{"formula": "Na3BrI2", "sg": "I4/mmm", "case": "(110)-oriented surface, 6.3 Å thick film", "xc": "HSE", "conduction band minimum below the vacuum level [eV]": 1.95}
{"formula": "Ca2Ag", "sg": "I4/mmm", "xc": "HISS", "density of states N(E) averaged over approximately E_F ± 0.2 eV [states/eV per atom]": 0.697, "average band velocity magnitude at E_F [10⁵ m/s]": 5.721}
{"formula": "Hf2Fe2Cu", "sg": "C2/c", "xc": "r²SCAN", "density of states N(E) averaged over approximately E_F ± 0.4 eV [states/eV per atom]": 0.942}
{"formula": "Cu2HgSnSeTe3", "sg": "Cm", "case": "S substituting for Se, 1 in 4", "xc": "LDA", "remark": "doubtful: it includes the strain energy of another functional's geometry", "substitution energy [eV]": -0.25}
{"formula": "HgZn2SeTe2", "sg": "P1", "case": "neutral V_Se defect (site 1 of 2), 24-atom simulation cell", "xc": "r²SCAN", "mean radial displacement of the defect's first coordination shell (positive outward) [Å]": -0.279, "greatest distance moved by any host atom [Å]": 2.551}
{"formula": "Tl2TiFCl4", "sg": "P4/mmm", "xc": "HSE", "remark": "doubtful", "calculated largest E_g near the Fermi energy [eV]": 2.239}
{"formula": "Sc3SiSe2", "sg": "C2/c", "case": "(010)-oriented surface, 5.7 Å thick film", "xc": "HSE", "calculated E_gap [eV]": 0.00}
{"formula": "HgZn4S4Se", "sg": "Imm2", "case": "(100)-oriented surface, 5.8 Å thick film", "xc": "r²SCAN", "average nearest-neighbor distance [Å]": 2.329, "slab thickness between the outermost nuclei [Å]": 4.421, "shortest nearest-neighbor distance [Å]": 2.273}
{"formula": "AgCdAlTe3", "sg": "Cm", "case": "Ga_Cd defect, 1 out of 6", "xc": "LDA", "remark": "doubtful: it includes the strain energy of another functional's geometry", "substitution energy [eV]": 0.91}
{"formula": "Pd3In", "sg": "P63/mmc", "xc": "MACE-MPA-0 (machine-learned potential)", "lowest optical phonon frequency at Γ (imaginary shown as negative) [cm⁻¹]": 53.69}
{"formula": "Ta2WMo6", "sg": "C2/m", "xc": "r²SCAN", "density of states N(E) averaged over approximately E_F ± 0.2 eV [states/eV per atom]": 0.465}
{"formula": "Zr5TaGe4", "sg": "P4/m", "case": "neutral V_Zr defect (6-fold site), 30-atom simulation cell", "xc": "mTASK", "density of states N(E) averaged over approximately E_F ± 0.4 eV [states/eV per atom]": 0.533}